Task: estimate the transition-state theory on optB88-vdW//r2SCAN+rVV10 result for tetrakis(dimethylamido)hafnium adsorbed on a full inhibitor layer of aniline (bound by aniline → C6H6N* + H*; 1.7 per nm²) on bare amorphous HfO$_{2}$ substrate (1.19 nm² supercell, gas pressure 10 Pa) (remark: not checked against measurements; one patch of a glass that a learned potential made; with estimated vibrations).
Answer: log10 of the equilibrium fractional coverage of the molecular (non-dissociated) precursor state at 250 °C, ignoring its reactions -2.1

Q: What does transition-state theory on r2SCAN+rVV10 give for tricarbonyl(trimethylenemethane)ruthenium adsorbed on a full inhibitor layer of 1,3-dimethylimidazol-2-ylidene (bound by IMe → C5H7N2* + ½ H2; 3.4 per nm²), less one molecule per cell, on bare TiN(100) slab (1.78 nm² supercell, gas pressure 10 Pa) (remark: not checked against measurements; with estimated vibrations)?
A: The log10 of the equilibrium fractional coverage of the molecular (non-dissociated) precursor state at 250 °C, ignoring its reactions is -6.5.

Q: What does transition-state theory on rev-vdW-DF2//r2SCAN+rVV10 give for MoCl5 adsorbed on a full inhibitor layer of CF3C2H4SH (bound by CF3C2H4SH → C3H4SF3* + ½ H2; 6.1 per nm²), less one molecule per cell, on bare W(110) slab (1.48 nm² supercell, gas pressure 10 Pa) (remark: not checked against measurements; it binds more strongly between the inhibitors; the reference layer relaxed to a lower form; with estimated vibrations)?
A: The log10 of the equilibrium fractional coverage of the molecular (non-dissociated) precursor state at 400 °C, ignoring its reactions is -10.7.

Q: What does transition-state theory on r2SCAN+rVV10 give for H2 adsorbed on amorphous Ta$_{2}$O$_{5}$ carrying chemisorbed O-Ru(EtCp)* (from Ru(EtCp)(NC4H4) + O-H*, pyrrole eliminated), 4.7 OH per nm² (1.27 nm² supercell, gas pressure 10 Pa) (remark: not checked against measurements; one patch of a glass that a learned potential made; the slab has a lower form)?
A: The log10 of the equilibrium fractional coverage of the molecular (non-dissociated) precursor state at 250 °C, ignoring its reactions is -7.2.

Q: What does transition-state theory on optB88-vdW//r2SCAN+rVV10 give for trihydrido(trimethylamine)aluminium adsorbed on a full inhibitor layer of (dimethylamino)trimethylsilane (bound by SiMe3(NMe2) + H* → SiC3H9* + C2H7N; 2.8 per nm²), less one molecule per cell, on amorphous SiO2 with 4.1 OH per nm² (1.45 nm² cell, gas at 10 Pa) (remark: not checked against measurements; one patch of a glass that a learned potential made; the slab has a lower form; with estimated vibrations)?
A: The log10 of the equilibrium fractional coverage of the molecular (non-dissociated) precursor state at 250 °C, ignoring its reactions is -5.1.

Q: What does transition-state theory on rev-vdW-DF2//r2SCAN+rVV10 give for Mo(C6H6)2 adsorbed on a full inhibitor layer of acetylacetone (enol) (bound by Hacac + NH2* → C5H7O2* + NH3; 3.4 per nm²) on amorphous Si$_{3}$N$_{4}$ with surface densities of 4.3 NH$_{2}$ and 4.3 NH per nm² (1.16 nm² supercell, gas pressure 10 Pa) (remark: not checked against measurements; a structure isn't fully relaxed; one patch of a glass that a learned potential made; the slab has a lower form; with estimated vibrations)?
A: The log10 of the equilibrium fractional coverage of the molecular (non-dissociated) precursor state at 250 °C, ignoring its reactions is -8.1.

Q: What does transition-state theory on optB88-vdW//r2SCAN+rVV10 give for tricarbonyl(trimethylenemethane)ruthenium adsorbed on a full inhibitor layer of butyltrihydroxysilane (bound by Si(nBu)(OH)3 → SiC4H11O3* + ½ H2; 5.1 per nm²), less one molecule per cell, on bare Ru(0001) (1.57 nm² cell, gas at 10 Pa) (remark: not checked against measurements; the reference layer relaxed to a lower form; with estimated vibrations)?
A: The log10 of the equilibrium fractional coverage of the molecular (non-dissociated) precursor state at 250 °C, ignoring its reactions is -7.7.

Task: estimate the transition-state theory on rev-vdW-DF2//r2SCAN+rVV10 result for HfCl4 adsorbed on a full inhibitor layer of pinacolborane (bound by HBpin → BC6H12O2* + ½ H2; 2.7 per nm²) on bare Cu(111) slab (1.48 nm² supercell, gas pressure 10 Pa) (remark: not checked against measurements; with estimated vibrations).
Answer: log10 of the equilibrium fractional coverage of the molecular (non-dissociated) precursor state at 250 °C, ignoring its reactions -10.6

Task: estimate the transition-state theory on optB88-vdW//r2SCAN+rVV10 result for H2O adsorbed on a full inhibitor layer of pyridine (bound by pyridine → C5H4N* + ½ H2; 4.2 per nm²) on bare Pt(111) (1.67 nm² cell, gas at 10 Pa) (remark: r2SCAN+rVV10 missed its lab check on layers' densities and losses).
Answer: log10 of the equilibrium fractional coverage of the molecular (non-dissociated) precursor state at 250 °C, ignoring its reactions -8.1